Compound & Symmetry & Functional & Result \\
\hline
hexagonal V$_4$WS$_8$ & P6$_3$/mmc, #194 & r2SCAN & net spin moment 0.2 μB/atom \\
monoclinic Y$_5$HfN$_6$ & C2/m, #12 & r2SCAN & bulk elastic modulus 186 GPa \\